Simulation summary

At the CCSD(T)//ωB97X-D3(BJ) level, the gas-phase ion-pair formation e⁻ + AlMe(NH2)2 → AlMe(NH2)⁺ + NH2⁻ + e⁻ (remark: not checked against measurements) shows a thermodynamic threshold (T = 0 K) of 10.32 eV.